Computed values

According to r²SCAN+DMFT at 600 K with a fixed double counting, Ti5VFe4 (P4/mmm, #123) (remark: with mostly assumed scattering) has an electronic thermal conductivity at 600 K from DMFT of 25.6 W/m·K. At the r²SCAN+DMFT at 600 K with a fixed double counting level, MnFeSn (P-3m1, #164) shows an electronic thermal conductivity at 600 K from DMFT of 7.31 W/m·K. At the r²SCAN+DMFT at 600 K with a fixed double counting level, Mn3Ag (Pm-3m) (double counting: fixed, bands: r2scan, kelvin: 600) shows an electronic thermal conductivity at 600 K from DMFT of 10.33 W/m·K.